Simulation summary

## surface reaction CCHCHCHC_ads → CHCHCHC_ads + C_ads at the Al/Sc-terminated (111) surface of Al3Sc
harmonic transition-state theory on rev-vdW-DF2 results
remark: this method missed its lab check on barriers; an adsorbed atom has sunk below the surface
log10 of the reverse rate constant in s⁻¹ at 300 °C, per site at unit coverages: -1.5

## H interstitial in amorphous In-Ga-Zn-O (In:Ga:Zn = 4:1:1), EF at the CBM, referenced to ½H2
DD-PBE0 results
remark: a learned potential made the glass; not checked against measurements
sample-to-sample standard deviation of the lowest-energy-site formation energy, charge state +1: 0.24 eV
s.d. across samples of the lowest-energy-site defect formation energy (charge state -1, hydride-only data for charge state -1): 0.18 eV

## 4H-SiC in P6_3mc, C_Si-C_Si, 4H polytype, charge +2, C1 symmetry, local vibrational mode: the highest of 4 found about its light atoms, mainly a stretch of C-C
HSE06 at r2SCAN's lattice results
remark: the structure may be metastable in r2SCAN; the structure changed as it relaxed; further local modes may be missing
harmonic vibrational frequency: 1177 1/cm

## NiSi2 in Fm-3m, P_Ni
r2SCAN + defect scattering theory results
remark: not checked against measurements; the real crystal may never be dilute in its defects
specific residual resistivity (dilute limit): 27.9 μΩ cm per at.%

## O-doped wurtzite AlN with O on 12.5% of anion sites and charge-compensating vacancies on 4.17% of cation sites, stress-free Al46N42O6 supercell, coherent polarization reversal via the layered hexagonal structure
r²SCAN results
remark: the same calculation in r2SCAN+rVV10 missed its lab check; real films switch at far lower fields
forward-switching intrinsic Ec, from the steepest gradient of the energy–polarization path: 30.2 MV/cm
theoretical intrinsic coercivity from the steepest slope of the polarization-reversal path, backward: 30.1 MV/cm

## wz-GaN with Hf and compensating vacancies on 6.25% and 2.08% of the cation lattice sites, respectively, σ = 0, single SQS configuration, Ga44Hf3N48
r²SCAN results
remark: the same calculation in HSE06 missed its lab check
calculated E_gap (counting any defect levels): 1.34 eV

## gas-phase dissociative electron attachment e⁻ + Se(SMe)2 → Se(SMe)⁻ + SMe
r2SCAN-D4//ωB97X-D3(BJ) results
remark: not checked against measurements
0 K thermochemical threshold energy: 0.33 eV

## amorphous phase of In-Ga-Zn-O with 3:1:2 cation stoichiometry, Ga atom (bonded to 4 O; 2.59 Å from the defect) at an O vacancy (charge +2; the missing O was bonded to 2 In and 1 Ga; nearest metals In at 2.3 Å, In at 2.4 Å, Ga at 2.6 Å, Zn at 3.4 Å and Ga at 3.5 Å)
HSE06 on r2SCAN geometries results
remark: such values missed their lab check; a learned potential made the glass
⁷¹Ga quadrupolar coupling constant C_Q: -19.7 MHz

## amorphous In-Ga-O with In:Ga = 1:1, O atom (bonded to 1 In and 2 Ga at 1.86 to 2.11 Å), quenched sample no. 4, free of defects
HSE06 on r2SCAN geometries results
remark: such values missed their lab check; a learned potential made the glass
¹⁷O quadrupole coupling constant (C_Q): 5.67 MHz

## the gas-phase dissociative electron attachment e⁻ + YO → Y + O⁻
ωB97M-V//ωB97X-D3(BJ) results
remark: not checked against measurements; an atom's spin-orbit lowering may be too small
0 K thermochemical threshold energy: 5.45 eV

## α-quartz SiO2 in P3_221, C_O-Mg_Si, Q = 0, S = 1, ~C1
PBEsol on HSE06 geometries results
remark: such values missed their lab check; the ground state is unsure; not corrected for spin contamination
axial ZFS DSS from the spin-spin interaction alone: 21363 MHz
spin-spin ZFS parameter abs(ESS): 579 MHz

## interstitial carbon at an asymmetric 22° grain boundary in hexagonal close-packed ruthenium, boundary planes (10 -9 -1 7)/(5 -11 6 7), position 42 in the MLIP stability order of 101 sites (most stable = 1), coverage of 0.84 solute atoms per nm²
PBEsol + Landauer transport results
remark: the same calculation in r2SCAN missed its lab check on pure metals' clean boundaries; the solute changed the boundary's structure
additional specific resistance due to the solute: 0.034 fΩ m²
AR: 0.701 fΩ m²
average reflection probability R for electrons incident from the (10 -9 -1 7) grain: 52.0 %
average reflection probability R for electrons incident from the (5 -11 6 7) grain: 53.1 %
Landauer conductance per unit area: 0.7496 ×10¹⁵ S/m²

## an adlayer of Cp on Co/Si-terminated CoSi(100), 1.56 nm² cell
optB88-vdW//rev-vdW-DF2 results
remark: not checked against measurements; lies above a mixture of thinner and denser layers in rev-vdW-DF2
ΔEf per adsorbate at 3.2 nm^-2 vs. CH4(g) and H2(g), mean: 5.14 eV

## Ru_i in a-Si:H ([H] = 10 at.%), energetically preferred site of each cell, arithmetic mean over cells
PBEsol on r2SCAN geometries results
remark: not checked against measurements; a learned potential made the glass; an electronic state is unsure
(0/1-) acceptor level above the valence band: 0.65 eV

## W interstitial defect inside an unsupported 2H-WS2 monolayer with 2% in-plane biaxial compressive strain
HSE06 results
remark: the same atoms are lower as another defect; not checked against measurements
neutral-state formation energy with body-centred cubic tungsten as the reference phase: 6.53 eV
defect formation energy in the neutral charge state, W-rich limit: 6.53 eV
defect formation energy in the neutral charge state, S-rich limit: 9.23 eV

## gas-phase ligand exchange Ir(MeCp)(chd) + Al(CH3)3 → Ir(CH3)(chd) + Al(MeCp)(CH3)2, chd: 1,3-cyclohexadiene
transition-state theory with Eckart tunneling on r2SCAN-D4//ωB97X-D3(BJ) results
remark: not checked against measurements; in ωB97M-V at 300 °C it's limited by the products' separation, so only an upper bound
decadic logarithm of the reaction rate constant in cm³ per molecule per second at 100 °C in the high-pressure limit: -31.3
decadic logarithm of the reaction rate constant in cm³ per molecule per second at 200 °C in the high-pressure limit: -26.5
decadic logarithm of the reaction rate constant in cm³ per molecule per second at 300 °C in the high-pressure limit: -23.5
decadic logarithm of the reaction rate constant in cm³ per molecule per second at 400 °C in the high-pressure limit: -21.9

## bare Mo(110), reaction Ru(tmm)(CO)3 → Ru(tmm)(CO)2* + CO* (Ru(tmm)(CO)3 = tricarbonyl(trimethylenemethane)ruthenium) at a full inhibitor layer of butylphosphonic acid (bound by BuPO3H2 → PC4H10O3* + ½ H2; 5.9 per nm²), less one molecule per cell,, 1.54 nm² cell, gas at 10 Pa
transition-state theory on r2SCAN+rVV10 results
remark: not checked against measurements; a structure isn't fully relaxed; from a constrained structure, not a true saddle; the inhibitors move aside, over an unknown barrier; the reference layer relaxed to a lower form; with estimated vibrations
log10 of the prefactor of the reaction from the adsorbed state in s⁻¹ at 250 °C: 10.8
log10 of the surface reaction rate constant relative to the adsorbed state, k in s⁻¹, T = 250 °C: -54.2

## reaction SiF3(O2CH)(g) + e⁻ → SiF3⁺(g) + O2CH(g) + 2e⁻
CCSD(T)//ωB97X-D3(BJ) results
remark: not checked against measurements
0 K thermochemical threshold energy: 14.67 eV

## Re2Al in I4/mmm, Al_i
PBEsol + transition-state theory with r2SCAN vibrations results
remark: the same calculation in r2SCAN missed its lab check on diffusion in compounds; a lower path may exist
log10 Dd ∥ c (defect diffusivity in cm²/s, T = 300 °C): -11.8

## OSG network (SiCOH) of composition Si22C22O33H66 with as many CH3 groups as silicon atoms, one HCl molecule, lowest-energy site in one cell, centered 1.41 Å from the nearest atom of the pristine glass, shortest contact H–O 1.78 Å
rev-vdW-DF2 on r2SCAN+rVV10 geometries results
remark: not checked against measurements; the glass is a bond-switching model
incorporation energy relative to the isolated gas species (negative if bound): -0.38 eV

## wurtzite AlN alloyed with Sc at 8.33% of the cation sites, (0001) film with εxx = εyy = -2% in the film plane, one Al44Sc4N48 SQS supercell, all dipoles reversed together via the layered hexagonal structure
r²SCAN results
remark: the same calculation in r2SCAN+rVV10 missed its lab check; real films switch at far lower fields
forward-switching intrinsic Ec, from the steepest gradient of the energy–polarization path: 43.4 MV/cm
theoretical intrinsic coercivity from the steepest slope of the polarization-reversal path, backward: 43.4 MV/cm

## amorphous phase of In-Ga-Zn-O with 1:1:2 cation stoichiometry, O atom (neighbours Zn at 1.83 Å (which has 4 O), Zn at 1.91 Å (4 O), Zn at 1.92 Å (4 O)), non-defective cell, melt-quench realization 1, spectrum broadened by 1 eV, photon energies calibrated using the experimental ZnO peak
r2SCAN with a full core hole results
remark: such values missed their lab check; a learned potential made the glass
E_onset (O K-edge, σ = 0.25 Mb): 531.55 eV
centre of gravity of the oxygen K-edge X-ray absorption spectrum over 528–548 eV: 538.61 eV
1st peak energy in O K-XANES (of 4 peaks): 533.6 eV
O K-edge NEXAFS peak energy (2nd peak out of 4): 536.0 eV
position of the 3rd of 4 oxygen K-edge X-ray absorption peaks: 537.8 eV
E_peak (O K-edge XAS, peak 4 of 4): 547.2 eV

## otherwise clean Si(001)-(2×1) surface, reaction BH2* → BH* + H* (decomposition of an adsorbed fragment; the group's H moves to a surface Si atom that is three or more bonds from its site, and its B atom bonds to a surface Si atom that is two bonds from its site) at the two atoms of one dimer (Si-BH2 and Si-H), 2.36 nm² slab cell
transition-state theory on rev-vdW-DF2//r2SCAN+rVV10 results
remark: r2SCAN+rVV10 missed its lab check on barriers; a bare dimer is flat rather than buckled in some state; a spin crossing wasn't calculated; a structure isn't fully relaxed; its electronic state is in doubt; the surface rearranged as it relaxed
log₁₀ of the first-order rate constant for barrier crossing at 400 °C, in s⁻¹: 0.6
log₁₀ of the first-order rate constant for barrier crossing at 600 °C, in s⁻¹: 3.6
log₁₀ of the first-order rate constant for barrier crossing at 800 °C, in s⁻¹: 5.5
log₁₀ of the first-order rate constant for barrier crossing at 1000 °C, in s⁻¹: 6.7

## amorphous Si3N4 with 4.3 NH2 and 4.3 NH per nm², reaction N-H* + TaCl5 → N-TaCl4* + HCl, 1.16 nm² cell, gas at 10 Pa
transition-state theory on r2SCAN+rVV10 results
remark: this method missed its lab check on sticking probabilities; includes a surface proton's move; its edge-sharing tetrahedra may be unusually reactive; one patch of a glass that a learned potential made; the adsorbed by-product has given its proton to another atom; the slab has a lower form
log10 of the net rate per site in s⁻¹ at 150 °C, ignoring competing reactions: 2.1
log10 of the net rate per site in s⁻¹ at 250 °C, ignoring competing reactions: 3.9
log10 of the net rate per site in s⁻¹ at 350 °C, ignoring competing reactions: 4.0
log10 of the net rate per site in s⁻¹ at 450 °C, ignoring competing reactions: 4.0

## fcc Rh, Al_Rh
PBEsol results
remark: this method missed its lab check
triply degenerate eigenvalue of the elastic dipole tensor (> 0 for dilatation of the crystal): 0.0 eV

## initially bare a-Al2O3 with 7.2 HF adsorbed per nm², lateral cell area of 1.11 nm²
r2SCAN+rVV10 results
remark: a rebuilt layer, which a real surface needn't reach; one patch of a glass that a learned potential made
mean Bader charge per added fluorine atom bonded to 1 Al: -0.88 e
average F–Al bond length of added F bonded to 1 Al: 1.666 Å

## an extra Mo atom in amorphous Si2N2O, charge 0, mean over cells' lowest sites
r²SCAN results
remark: not checked against measurements; a learned potential made the glass; the guest binds to a flaw of the glass in some cells; the glass settled further in some cells
heat of solution relative to bulk Mo: 2.63 eV
incorporation energy relative to an isolated Mo atom: -2.99 eV

## CH3OH(ads) → CH3O(ads) + H(ads) on Si-terminated CoSi2(111)
r2SCAN+rVV10//rev-vdW-DF2 results
remark: the same calculation in rev-vdW-DF2 missed its lab check
Ea from the adsorbed reactant: 0.34 eV
Ea,app (from the gas-phase reactant): -0.36 eV

## 2H-WS2 (P63/mmc) with 6.25% of the S atoms replaced by Cl (2.3×10²¹ cm⁻³), bulk layered compound, periodic impurities in the neutral charge state, lattice vectors from r2SCAN+rVV10 before doping, SOC off
LAK on r2SCAN+rVV10 geometries results
remark: not checked against measurements; dopant states pin the Fermi level, so the carrier count is an estimate
EF − EC (rigid-band approximation, undoped host at the same electron concentration): 0.240 eV
density of states at EF with the host bands unperturbed and EF shifted to give the same electron concentration: 1.5e+22 per eV per cm³

## reactant complex of the gas-phase oxidative addition Ir(acac) + SiH2Cl2 → Ir(SiH2Cl)(acac)Cl, singlet; acac: acetylacetonate
PBE0-D3(BJ)//ωB97X-D3(BJ) results
remark: not checked against measurements
ΔH(298 K) relative to separated reactants: -91.8 kJ mol⁻¹

## gaseous WCl5(NH2), name: amidopentachlorotungsten
ωB97M-V//ωB97X-D3(BJ) results
Cl 3p character of the vertically ionized orbital: 48 %
N 2p character of the vertically ionized orbital: 48 %
W 5d character of the vertically ionized orbital: 4 %
√⟨r²⟩ of the orbital emptied upon vertical ionization: 2.2 Å

## adsorbed OH on Ni(111)
RPBE//rev-vdW-DF2 results
remark: the same calculation in rev-vdW-DF2 missed its lab check
formation energy relative to H2O(g) and H2(g): 0.16 eV